DFT results

We ran r²SCAN on Er2PdH6 (I4/mmm) and found that its volume per atom is 9.1 Å³ per atom.